DFT results

Hg3Zn3TeS2Se3 (P31m) by Stillinger-Weber (force field) -> elastic constant C44 23.60 GPa, Poisson's ratio (Hill) 0.325, polycrystalline longitudinal sound velocity 3.886 km/s, isotropic aggregate VS 1.979 km/s, Debye temperature (elastic) 225.1 K